r²SCAN+rVV10 with HSE06 band edges gives a vertical PtSTe/MoxW1−xS2 (x = 0.5) heterostructure of monolayers (remark: this method failed a lab check: barrier for holes) a VBO (Mo0.5W0.5S2 − PtSTe) of -1.010 eV.

r²SCAN+rVV10 with HSE06 band edges predicts that In2Se3-oct on ZrSe3 (remark: unreliable, as it has next to no gap; this method failed a lab check: barrier for holes) has a VBO (ZrSe3 − In2Se3-oct) of 0.842 eV.